First-principles data

interstitial N in the subsurface region of the Mo/Si-terminated tetragonal MoSi2(110) surface, N adlayer at 5.6 at./nm² (3 at./cell), most weakly held atom buried at its energetically preferred site no more than 2.15 Å down, rest of the layer still on the surface
functional: RPBE on rescaled rev-vdW-DF2 geometries
remark: the same calculation in rev-vdW-DF2 missed its lab check on pure metals; metastable, as a structure with another adatom moved lies lower
relative energy vs. surface N: 1.23 eV

N at a subsurface interstitial site of Al-terminated NiAl(100), 3 N* per cell, areal density 4.5 nm⁻², weakest-binding one moved to its minimum-energy site 2.15–4.3 Å under the surface, other N* staying adsorbed
functional: r²SCAN+rVV10 on rescaled rev-vdW-DF2 geometries
remark: the same calculation in rev-vdW-DF2 missed its lab check on pure metals
relative energy vs. surface N: 2.74 eV

N at a subsurface interstitial site of Si-terminated PtSi(011), axes b < a < c, 1.3 N atoms/nm², most stable site up to 2.37 Å deep
functional: RPBE on rescaled rev-vdW-DF2 geometries
remark: the same calculation in rev-vdW-DF2 missed its lab check on pure metals; a whole plane shifted sideways, so it may depend on the slab's size; reference state: metastable, as a structure with a displaced host atom lies lower
relative energy vs. surface N: -0.17 eV